According to r²SCAN, monoclinic Cs4MgCdPb2 (space group C2/m, monoclinic) has a theoretical SOC-corrected minimum direct gap of 0.53 eV.

At the r²SCAN level, trigonal CsRhPbH6 (space group P3m1, trigonal) shows a theoretical SOC-corrected minimum direct gap of 2.29 eV.